Computed values

| Crystal | Space group | Method | Result |
|---|---|---|---|
| K3PbPu3Se8 | #166 | r2SCAN+rVV10 | EFG tensor eigenvalue Vzz for K 1.06 ×10²¹ V/m²; quadrupole asymmetry parameter for potassium 0.87; magnitude of the K quadrupole coupling constant 1.54 MHz; highest nuclear quadrupole resonance frequency of potassium 0.862 MHz; EFG tensor eigenvalue Vzz for Pb -2.26 ×10²¹ V/m²; quadrupole asymmetry parameter for lead 0.24 |
| Ca3Y2TaN6 | #12 | r2SCAN | mean atomic volume 14 Å³/atom |
| La6BiAs2Se3 | #12 | r2SCAN+rVV10 | theoretical E_gap 0.0 eV |
| CuAu2Zn6 | #12 | r2SCAN | closest Zn–Zn contact distance 2.64 angstrom; dNN(Cu–Zn) 2.66 angstrom; dNN(Au–Zn) 2.68 angstrom |